DFT results

LAK on r2SCAN geometries run on a-InGaZnO₄ obtained at a quenching rate of 3 K ps⁻¹, O atom (bonded to 1 In, 2 Ga and 1 Zn; 2.79 Å from the defect) at an O vacancy holding one H (charge +1; as H on metal; the missing O was bonded to 2 Ga and 1 Zn; nearest metals Ga at 1.8 Å, Ga at 2.0 Å, Zn at 2.7 Å, Zn at 2.9 Å and Zn at 3.2 Å) (remark: such values missed their lab check; a learned potential made the glass) finished: ¹⁷O quadrupole coupling C_Q (eQV_zz/h) = 2.10 MHz